First-principles data

| Compound | Space group | System | Functional | Result |
|---|---|---|---|---|
| ScAl3N4 | Amm2 | - | r2SCAN | mass density 3.31 g/cm³; E_compound − E_competing phases 201 meV atom⁻¹; cohesive energy (E_coh) 5.81 eV per atom |
| Tm6MnSn2S14 | P3 | - | r2SCAN | mass density 5.95 g/cm³; E_compound − E_competing phases 54 meV atom⁻¹ |
| Sc4SbTe3 | P6_3/mmc | - | Meep, on r²SCAN | wire-grid PER at 365 nm 20.5 dB; TM transmittance of the wire-grid polarizer at 365 nm 68 % |
| rock-salt SrS | Fm-3m | - | r²SCAN+rVV10 | shear modulus 36 GPa; E-modulus 89 GPa |
| Ag2ZnSiS4 | Pc | - | HSE06, of the electrons alone, at long wavelengths | optical anisotropy Δn 0.051; refractive index n 2.317 |
| Li2Ca2Cu15(21-31) surface | R-3m | - | r2SCAN | surface energy per unit area 1.32 J/m2 |
| HfMo2B2 | P4/mbm | - | r2SCAN | mean atomic volume 12.2 A^3/atom |
| InAsO3 | R3m | - | r2SCAN | bulk modulus B0 89 GPa |
| Cd5OS4 | I-4m2 | - | r2SCAN | κL along a at 300 K (BTE, r2SCAN) 6.67 W m⁻¹ K⁻¹; κL along b at 300 K (r2SCAN, phonon BTE) 6.67 W m⁻¹ K⁻¹; phonon thermal conductivity along the c axis at 300 K from r2SCAN Boltzmann transport calculations 4.33 W m⁻¹ K⁻¹; thermal-conductivity-weighted median phonon mean free path at 300 K from r2SCAN BTE calculations 63.4 nm; average lattice thermal conductivity κL at 300 K without isotope scattering (Boltzmann transport equation, r2SCAN) 6.04 W m⁻¹ K⁻¹; 4-phonon to total scattering rate ratio for heat-carrying modes (phonon BTE, r2SCAN, 300 K) 29.1 % |
| Sr4Cd3Tl(100) surface | I4/mmm | - | r2SCAN | work function 2.92 eV |
| gamma-S3O9(100) surface | - | - | r²SCAN+rVV10 | surface energy per unit area 0.10 J/m2 |
| In2SbAs | P-4m2 | - | r²SCAN+rVV10 | total magnetic moment per atom 0.00 μ_B/atom |
| delta1-LiZnPO4 | - | start: r²SCAN | G₀W₀@r²SCAN | lowest direct QP gap from one-shot GW starting from r2SCAN 7.80 eV; Eg,dir − Eg (G0W0 on r2SCAN) 0.00 eV |
| CuHg2InSe4 | Cm | temperature: 300 | PET-MAD, anharmonic (SCPH), on a structure that the potential relaxed and DFT didn't | static frequency of the softest supercell mode at 300 K from SCPH with an MLIP 15 cm⁻¹; lowest static phonon frequency among unit-cell-doubling modes at 300 K from SCPH using a machine-learning interatomic potential 17 cm⁻¹; static ω(Γ) of the lowest optical mode, if IR-active, at T = 300 K (SCPH, MLIP) 21 cm⁻¹; anharmonicity score σ^A with quantum zero-point fluctuations at 300 K from SCPH using an MLIP 0.34; vibrational contribution to the free energy at 300 K by SCPH with a machine-learned force field (MLFF) -60.9 meV atom⁻¹; onset temperature of phonon stability (SCPH, ML potential) 0.0 K |
| D019 Fe3Ge | P63/mmc | - | r²SCAN+DMFT at 600 K with a fixed double counting | relative change in resistivity for a tenfold reduction in the assumed scattering rate 7 %; DMFT power factor in the paramagnetic state at 600 K 0.0 μW/(cm K²); κel (DMFT, PM phase, T = 600 K) 12.6 W m⁻¹ K⁻¹ |
| CaTa2N3 | P63/mcm | (21-30) surface | r2SCAN | surface energy per unit area 1.78 J/m2 |
| WCo3 | P-6m2 | - | r2SCAN | photon-energy span of the hyperbolic band 0.00 eV; chroma C* 4; perceptual lightness L* 86.2; a* (+ red, − green) -1; colour coordinate b* 4; lowest plasma energy Ep over electric-field directions 1.87 eV |
| BaAlBO4 | Cm | - | HSE06 | total magnetic moment per atom 0.00 μ_B/atom |
| Mg7Au2Sn | I4/mmm | - | r2SCAN | mass density 5.22 g/cm³; E_compound − E_competing phases 40 meV atom⁻¹; cohesive energy (E_coh) 2.57 eV per atom; density of states at the Fermi energy 0.31 per eV per atom |
| Cu2ZnSiSe2S2 | C2 | - | HSE06+D3 | computed band-gap energy 2.24 eV |
| SrBiO2Cl | Cmcm | - | perturbation theory (r²SCAN) | high-frequency dielectric constant used as input to AMSET 3.9 |
| Y3ThAs4(201) surface | Cmmm | - | r2SCAN | surface energy per unit area 0.76 J/m2 |
| clinopyroxene-type LiVO3 | - | - | DD-r²SCANH | DD-r2SCANH minimum direct gap minus fundamental gap 0.13 eV |
| GeMo2O8 | P2/c | - | HSE06 | computed band-gap energy 3.91 eV |